Computed values

Ga₂TiIn in P4/mmm | DFT-HSE06 | formation energy from the elements -0.18 eV atom⁻¹